{"compound": "BeMg3SeTe3", "space_group": "Amm2", "method": "TASK", "hole mass (harmonic mean over directions) [m_e]": 0.498}
{"compound": "Ga3Al5P7As", "space_group": "R3m", "method": "TM", "mean electron mass [electron masses]": 0.35}
{"compound": "Rb2MgCl2Br2", "space_group": "I4/mmm", "method": "DFT (LDA)", "remark": "without LO-TO splitting", "top optical phonon [cm⁻¹]": 316}
{"compound": "CdZn7S8", "space_group": "P3m1", "method": "DFT-HSE06", "calculated smallest direct gap [eV]": 2.805}
{"compound": "Ag8In3Sn", "space_group": "R3m", "system": "+1% uniaxial strain along [0001]", "method": "DFT-HSE06", "volume [Å³ per atom]": 20.6}
{"compound": "BaCa5O6", "space_group": "C2/m", "system": "fixed BaSr5O6 cell", "method": "DFT-PBEsol", "remark": "doubtful", "hole mass (harmonic mean over directions) [m_e]": 0.911}
{"compound": "Ba2FeTaO6", "space_group": "P4/mmm", "system": "-1.6% (001) biaxial strain", "method": "DFT-r2SCAN", "remark": "not the ground state", "net moment [μB per atom]": 0.46}
{"compound": "Mn14CrCo", "space_group": "P4/mmm", "method": "DFT-PBEsol", "calculated band gap [eV]": 0.00}
{"compound": "Ta2NbSiC4", "space_group": "P3m1", "method": "DFT-PBEsol", "bulk modulus [GPa]": 213}
{"compound": "Au2CuSn4", "space_group": "R-3m", "method": "DFT-PBEsol", "bulk modulus [GPa]": 84}
{"compound": "AgNiRhCl6", "space_group": "P-31m", "system": "on the lattice of KNiRhCl6", "method": "vdW-DF-cx", "largest spin moment on one atom [μB]": 1.427}
{"compound": "BaTiO3", "space_group": "P21/m", "measured": "BaTiO3 (tetragonal, P4mm): band gap = 3.2 eV (approximate)", "method": "DFT-HSE06", "calculated band gap [eV]": 5.33}
{"compound": "Hf3Mn3Ru4Ir2", "space_group": "P4/mmm", "method": "SevenNet-l3i5 (machine-learned potential)", "shear modulus (Hill average) [GPa]": 51.59, "Young's modulus (Hill average) [GPa]": 141.7, "elastic constant C11 [GPa]": 282.2, "elastic constant C12 [GPa]": 105.7, "elastic constant C13 [GPa]": 161.4, "elastic constant C33 [GPa]": 251.6}
{"compound": "Rb2AgYF6", "space_group": "Fm-3m", "system": "fixed Rb2KYF6 cell", "method": "DFT-PBEsol", "median energy of the optical transitions [eV]": 12.50}
{"compound": "Nb2Sn3S10", "space_group": "C2/m", "method": "PET-OMat-S+D3(BJ) (machine-learned potential)", "lowest optical phonon at the zone centre (negative if imaginary) [cm⁻¹]": -61.33}
{"compound": "B6NP4As", "space_group": "P3m1", "method": "DFT-HSE06", "calculated smallest direct gap [eV]": 1.075}